Calculated properties

1. monoclinic HfO2 (P21/c) alloyed with Sr and Mo at 6.25% and 6.25% of the metal sites, respectively, stress-free, Hf28Sr2Mo2O64 SQS supercell, one configuration: r2SCAN+rVV10 effective coordination of Sr atoms 6.7, mean interatomic distance from Sr to its bonded neighbors 2.365 Å, effective coordination of Hf atoms 6.6, mean interatomic distance from Hf to its bonded neighbors 2.125 Å, effective coordination of Mo atoms 5.9, mean interatomic distance from Mo to its bonded neighbors 1.956 Å